{"formula": "a free-standing (011) film of 8 cation layers cut from polar orthorhombic (Pca21) ZrO2", "case": "polar axis c, with 3 NH3 taken up on each face per 38 Å² cell", "xc": "one-shot HSE06 on r2SCAN+rVV10 orbitals and geometries", "remark": "not checked against measurements; it may have no barrier to the lower form; some molecules are loosely bound and turn easily; sensitive to the arrangement of H; only metastable; the k-mesh can miss a band edge", "χ (bulk CBM, P⁺ surface) [eV]": 0.02, "electron affinity χ of the negatively poled surface, referenced to the bulk conduction band minimum [eV]": 0.85}
{"formula": "free-standing (001) slab of polar orthorhombic (Pca21) HfO2 with 6 cation layers", "case": "polar axis c, at +3% biaxial strain, with 1 × (OH⁻ added on the positive face and H⁺ added on the negative face) per 28 Å² cell", "xc": "r2SCAN+rVV10", "remark": "not checked against measurements; sensitive to the arrangement of H; the k-mesh can miss a band edge", "χ (bulk CBM, P⁺ surface) [eV]": 1.95, "electron affinity χ of the negatively poled surface, referenced to the bulk conduction band minimum [eV]": 1.42}
{"formula": "unsupported 6-cation-layer Hf0.5Zr0.5O2 (110) slab cleaved from the tetragonal P42/nmc phase", "case": "indexed on a 3.6 × 3.6 × 5.2 Å cell, Hf and Zr in alternate planes, with 4 H2O taken up on each face per 26 Å² cell", "xc": "one-shot HSE06 on r2SCAN+rVV10 orbitals and geometries", "remark": "not checked against measurements; some molecules are loosely bound and turn easily; sensitive to the arrangement of H; the k-mesh can miss a band edge", "bulk-referenced electron affinity (average of the two surfaces) [eV]": 1.38}